Computed values

At the r2SCAN meta-GGA level, Lu on Hf's site next to Si on Hf's site in monoclinic HfO2 in P21/c (charge -1) shows a q_Bader(O) for one atom 3.1 Å from the defect center of -1.30 e, a q_Bader(O) for one atom 3.4 Å from the defect center of -1.37 e, a q_Bader(O) for one atom 3.7 Å from the defect center of -1.31 e, a q_Bader(O) for one atom 3.8 Å from the defect center of -1.37 e, a q_Bader(Hf) for one atom 3.8 Å from the defect center of 2.64 e and a q_Bader(O) for one atom 3.9 Å from the defect center of -1.30 e.
According to r2SCAN on r2SCAN+rVV10 geometries, an O atom (in HO2; bonded to O, and to Ga of the surface) of reacted H2O2 (split into HO2 (on Ga) and H (on N)) on bare (10-10) face of GaN (coverage 1.01 × 10¹⁴ cm⁻²) (remark: other products may be lower) has a ground-state Bader charge of O of -0.57 e.
At the r2SCAN meta-GGA level, an extra O atom in amorphous Ir45Ta55 (in one cell, at the most stable site, with nearby atoms Ta 2.10, Ta 2.12, Ta 2.16, Ta 2.23, Ta 2.50 Å away) (remark: a most stable site has a host atom moved to another place, and a lower one may have been missed; a learned potential made the glass) shows an O Bader charge of -1.35 e, an approximate partial molar volume of oxygen (per atom) of 4.1 Å³ and a max. displacement u_max of the host atoms (reached by Ir) of 3.25 Å.
According to r2SCAN meta-GGA, the F_{O}–Zr_{Y} complex in C-type Y2O3 (q = -2, 6-fold coordinated Y site, host Y–O bond lengths 2.25–2.33 Å) (remark: the ground state's spin is unsure) has a q_Bader(O) for one atom 3.3 Å from the defect center of -1.45 e, a q_Bader(O) for one atom 3.5 Å from the defect center of -1.45 e, a q_Bader(O) for one atom 3.6 Å from the defect center of -1.47 e, a q_Bader(O) averaged over 2 atoms 3.7 Å from the defect center of -1.46 e, a q_Bader(Y) for one atom 3.9 Å from the defect center of 2.23 e and a q_Bader(Y) for one atom 4.0 Å from the defect center of 2.19 e.
According to r2SCAN on r2SCAN+rVV10 geometries, an O atom (in C4H10GaO3; bonded to H and O; donating an H bond to O) of the adsorbed product of the step O-GaEt2* + O3 → O-GaEt(CH2CH2-OOOH)* (earlier: GaEt3 binds at O-H and loses Et as C2H6) on β-phase Ga2O3 (010) facet with a hydroxyl layer of 5.8 terminally bound and 5.8 bridge-bonded OH per nm² (coverage 0.73 × 10¹⁴ cm⁻²) (remark: the product may have lower forms; less sure, as electrons probably drifted into a level that the hole pulls down) has a Bader charge of O with the core hole (hole charge included) of -0.38 e and an increase in the adsorbate's Bader electron population with the core hole (an overestimate of the charge transfer) of 0.18.
At the r2SCAN on r2SCAN+rVV10 geometries level, a surface O atom (bonded to 2 Ti, and to Si of the adsorbate; 0.1 Å above the adsorbate-free surface's top heavy atom) beside reacted SiF4 (split into F3Si (on O and Ti) and F (on Ti)) on bare anatase TiO2(101) (coverage 0.86 per nm²) (remark: other products may be lower) shows a ground-state Bader charge of O of -1.46 e and a Bader charge of O with the core hole (hole charge included) of -0.86 e.
According to r2SCAN meta-GGA, an added O atom (bonded to 2 Ti at 2.01 to 2.20 Å and 2 Zr at 2.18 to 2.28 Å; 1.5 Å into the orthorhombic Hf0.5Zr0.5O2 from the electrode's outer plane that the polarization points away from) at interstitial O (1.5 Å into the orthorhombic Hf0.5Zr0.5O2 from the electrode's outer plane that the polarization points away from) in a stack of orthorhombic Hf0.5Zr0.5O2 between TiN(111) electrodes with 5.6 more O per nm² (remark: one small model of the interface; the oxide has a head-to-head domain wall; includes a wider rearrangement of the stack; atoms move off their sites) has a ground-state Bader charge of O of -1.35 e and an on-site electron population difference, core-hole state minus ground state, in bands within ~1 eV of EF of -0.02.
At the r2SCAN meta-GGA level, the Na_{Zn}–Li_{i} complex in zincite (ZnO) (defect charge of 0) shows a q_Bader(O) averaged over 2 atoms 1.7 Å from the defect center of -1.34 e, a q_Bader(O) averaged over 2 atoms 2.8 Å from the defect center of -1.31 e, a q_Bader(Zn) averaged over 4 atoms 2.8 Å from the defect center of 1.25 e, a q_Bader(O) averaged over 2 atoms 2.9 Å from the defect center of -1.29 e, a q_Bader(Zn) for one atom 3.7 Å from the defect center of 1.25 e and a q_Bader(O) averaged over 2 atoms 3.7 Å from the defect center of -1.28 e.
According to r2SCAN on r2SCAN+rVV10 geometries, a surface O atom (bonded to Si, and to Ti of the adsorbate; level with the adsorbate-free surface's top heavy atom) beside the adsorbed product of the step O-H* + TiCl4 → O-TiCl3* + HCl on Si0.5Ge0.5(100) with Si–OH and Ge–H on every dimer, alternating sides along the dimer row (coverage 0.82 × 10¹⁴ cm⁻²) (remark: one random arrangement of the alloy; the product may have lower forms; less sure, as electrons probably drifted into a level that the hole pulls down) has a Bader charge of O with the core hole (hole charge included) of -0.83 e.
At the r2SCAN on r2SCAN+rVV10 geometries level, an O atom (in O4Ru; bonded to Ru, and to C of the surface) of reacted RuO4 (turned into CH3O4Ru (with CH3 from the slab, on Si)) on α-cristobalite SiO2(101) with 4.9 Si-CH3 per nm² (coverage 0.61 per nm²) (remark: other products may be lower; less sure, as electrons probably drifted into a level that the hole pulls down) shows a Bader charge of O with the core hole (hole charge included) of -0.58 e and an increase in the adsorbate's Bader electron population with the core hole (an overestimate of the charge transfer) of 0.34.
According to r2SCAN meta-GGA, the La_{Zr}–P_{Si} complex in ZrSiO4 in #141 (defect charge of -2) has a q_Bader(O) averaged over 2 atoms 3.1 Å from the defect center of -1.50 e, a q_Bader(Si) for one atom 3.1 Å from the defect center of 3.13 e, a q_Bader(O) for one atom 3.2 Å from the defect center of -1.50 e, a q_Bader(O) for one atom 3.7 Å from the defect center of -1.50 e, a q_Bader(Zr) for one atom 3.7 Å from the defect center of 2.73 e and a q_Bader(O) for one atom 3.9 Å from the defect center of -1.46 e.
According to r2SCAN meta-GGA, Al on La's site next to Zr on La's site in hexagonal La2O3 in P-3m1 (charge -1, atom: O with 1 Al at 1.77 Å, 1 Zr at 2.38 Å and 2 La at 2.48 to 2.49 Å, 1.8 Å from the defect) has a ground-state Bader charge of O of -1.53 e and an O Bader charge variation ΔQ with respect to the perfect lattice of -0.17 e.